{"formula": "bare Mo(110) versus amorphous Si3N4 with 4.3 NH2 and 4.3 NH per nm²", "case": "initial uptake of MoCl5 after the inhibitor pinacolborane (100 Pa; a full layer wherever it stays), precursor at 10 Pa", "xc": "transition-state theory on r2SCAN+rVV10 (no better than guessing on published processes)", "remark": "this method missed its lab check on sticking probabilities; first steps on ideal surfaces, not a film's selectivity; one patch of a glass that a learned potential made; the slab has a lower form; this approach missed its lab check on selectivity; uptake on Mo(110) is rough; uptake on Si3N4 is rough", "log10 of the uptake rate on Mo(110) over that on Si3N4 (250 °C)": 6.3}